We ran r2SCAN meta-GGA on cleavage through a sheet of Si on Co sites in the (111) plane of CoSi2 (Fm-3m) (fluorite-type structure, 2.05 Si per nm² or 1 per 4 primitive cells of the plane, neutral cell, cut between atomic planes 1.53 Å apart, with Si outermost on both sides, with Si on the relaxed surface after cleaving) and found that its E_vac − EF (of the face with Si) is 4.58 eV.
We ran DFT (PBEsol) on a triangular Ti_6 island on the (0001) face of Ti (No. 194) (unreconstructed, one layer high on the crystal's own sites, 6×6 cell, bounded by B steps (triangular microfacets)) and found that its E_vac − EF is 3.90 eV.
We ran r2SCAN meta-GGA on the (100) surface of ZnTe (F-43m) (18.3 Å slab, relaxed in the 1×1 cell, cut between atomic planes 1.53 Å apart, with Zn outermost on one side and Te on the other) (remark: the clean faces are a reconstruction, which may need heat to form; may depend on the slab's thickness) and found that its E_vac − EF (on the side cut with Zn outermost) is 4.02 eV and its E_vac − EF (on the side cut with Te outermost) is 6.26 eV.
We ran DFT (PBEsol) on the (4 3 -1) surface of WSi2 (C11b structure, unreconstructed, vicinal to (110), lowest-energy edge termination in PBEsol at midway chemical potentials, whose least coordinated atom is Si with 5 neighbours, stoichiometric) (remark: not checked against measurements) and found that its E_vac − EF is 4.47 eV.
When a triangular Co_15 island on the (0001) face of Co (No. 194) (unreconstructed, one layer high on the crystal's own sites, 6×6 cell, bounded by B steps (triangular microfacets)) is calculated with DFT (PBEsol), the E_vac − EF is 4.52 eV.
When brittle cleavage along a (111) sheet of Co solutes occupying Rh lattice sites in Rh (No. 225) (4.0 Co per nm² or 1 per 4 primitive cells of the plane, neutral cell, cut between atomic planes 2.19 Å apart, with Co on the relaxed surface after cleaving) is calculated with r2SCAN meta-GGA (remark: r2SCAN probably overstates the clean faces' magnetism), the E_vac − EF (of the face with Co) is 4.99 eV.
We ran r2SCAN meta-GGA on a NiGe(001) slab (No. 62) (MnP-type structure, axes b < a < c, 17.4 Å slab, cut between atomic planes 1.00 Å apart, with Ge outermost on both sides, reconstructed in a cell of 5.31 × 6.91 Å) and found that its E_vac − EF is 4.53 eV.
When the (401) surface of Pt (Fm-3m) (unreconstructed, vicinal to (100)) is calculated with r²SCAN+rVV10 on rescaled PBEsol geometries (remark: not checked against measurements), the E_vac − EF is 5.59 eV. In experiments on Pt (Fm-3m), the work function is 5.36 eV (average over surfaces).
We ran r2SCAN meta-GGA on decohesion at a (111) layer of interstitial copper atoms in Si (No. 227) (1.95 Cu per nm² or 1 per 4 primitive cells of the plane, neutral cell, cut between atomic planes 2.36 Å apart, with Cu on the relaxed surface after cleaving) (remark: may depend on the slab's thickness) and found that its E_vac − EF (of the face with Cu) is 4.48 eV.